(110)-oriented NbPt2 surface (Immm, orthorhombic), 6.8 Å film by DFT-PBEsol => workfunction 4.82 eV